Simulation summary

r2SCAN gives substitutional Sn on the Si site at the C core of the Lomer edge dislocation in SiC (#216) (Burgers vector 1/2⟨110⟩, line along ⟨110⟩, glide plane (001), core structure: 5/7 ring, one defect per 12.3 Å of line) (remark: the crystal between the cell's cores is strongly sheared) a distance from Sn to its nearest atom (in the bulk, charge 0) of 2.09 Å, a Löwdin charge of Sn (in the bulk, charge 0) of 1.09 e and a relaxation volume (in the bulk, charge 0) of 9.6 Å³.
r2SCAN gives an extra Sn atom in amorphous La2O3 (charge +1, mean over cells' lowest sites) (remark: this method missed its lab check; a learned potential made the glass; charge or spin leaves the guest in some cells) a distance from Sn to its nearest atom of 2.07 Å.